Simulation summary

Within r²SCAN, a gallium substitutional on silicon (4-fold site) in Co₃Si₇ (space group Im3̄m) (1 in every 28 substituted) (remark: doubtful) is found to have a substitution energy of -0.18 eV.
Within r2SCAN+D4, a beryllium substitutional on lithium (site 2 of 2) in hexagonal LiO (space group P6₃/mmc) (1 in every 16 substituted) is found to have a substitution energy of -1.15 eV.
ScY₇O₁₂ (space group Pm) was studied in mBEEF (remark: doubtful: it includes the strain energy of another functional's geometry), where its E_form equals -3.77 eV per atom.
GaAl₃As₃Bi (space group R3m) was studied in GGA-PBEsol, where its E_form equals -0.23 eV per atom.
Within GGA-PBEsol, ReAgKBr₆ (space group P312) is found to have an electron effective mass m* of 1.14 mₑ.
Within r²SCAN, a neutral magnesium vacancy (site 1 of 2) in Cd₃Mg₂S₅ (space group R3m) (30-atom host supercell) is found to have a total spin magnetic moment of the cell of 1.927 Bohr magnetons and a max. atomic spin moment m_s of 0.354 Bohr magnetons.
Within GGA-PBEsol, Ga₃InAsSb₃ (space group Cm) is found to have a mean density of states in a window of roughly ±0.2 eV centred on E_F of 0.386 states/eV per atom.
SnZn₂AuSr (space group I4mm) was studied in HSE06, where its E_form equals -0.46 eV per atom.